- Si-terminated Mo3Si(110) with 20.7 Si per nm² preadsorbed plus adsorbed atomic Br, 1.35 nm² cell: rev-vdW-DF2 (remark: the surface itself rearranges; the layer rearranges into a lower form than its reference; an adsorbed state may be short-lived; the layer is metastable) nearest-neighbour Br_ads–Si_surf distance 2.30 angstrom